{"compound": "tetragonal MgPb4SSe4", "space_group": "I4/m", "system": "at 1.5 GPa", "method": "HSE", "calculated minimum direct band gap [eV]": 1.437, "hole conductivity effective mass (directional harmonic mean) [m_0]": 0.200}
{"compound": "cubic Ba2TlSbO6", "space_group": "Fm-3m", "method": "mBJ", "calculated minimum direct band gap [eV]": 1.095}
{"compound": "BaGa2B2O7", "space_group": "Cmcm", "system": "-4.5% biaxial strain in the (001) plane", "method": "mBJ", "calculated minimum direct band gap [eV]": 6.577}
{"compound": "CaIrO3-type Al2O3", "method": "MVS", "calculated minimum direct band gap [eV]": 5.911, "experiment": "Al2O3 (sapphire, R-3c): band gap = 9.0 eV"}
{"compound": "AgCN", "space_group": "R3m", "system": "+1% biaxial strain in the (11-20) plane, other dimensions held", "method": "GW (G0W0 from PBEsol)", "calculated minimum direct band gap [eV]": 6.107}
{"compound": "SrPdH6", "space_group": "R-3m", "method": "GGA-PBEsol", "calculated minimum direct band gap [eV]": 2.280}
{"compound": "monoclinic Sn2HfS4Se2", "space_group": "C2/m", "method": "r2SCAN+rVV10", "calculated minimum direct band gap [eV]": 0.929}
{"compound": "orthorhombic ordered MgS0.25Se0.5Te0.25", "space_group": "C222", "method": "HSE12s", "calculated minimum direct band gap [eV]": 3.283}
{"compound": "Cd2PtO4", "space_group": "Cmmm", "system": "on the lattice of Ca2PtO4", "method": "PBE0-1/3", "remark": "doubtful", "calculated minimum direct band gap [eV]": 3.541}
{"compound": "hexagonal LuHI2", "space_group": "P6_3/mmc", "method": "vdW-DF", "calculated minimum direct band gap [eV]": 3.307}
{"compound": "trigonal ordered Cd0.125Hg0.375Zn0.5Se", "space_group": "P3m1", "method": "r2SCANh", "calculated minimum direct band gap [eV]": 0.734}
{"compound": "monoclinic ordered PbCd2Se1.5Te1.5", "space_group": "Cm", "method": "GW (G0W0 from r2SCAN)", "calculated minimum direct band gap [eV]": 1.773}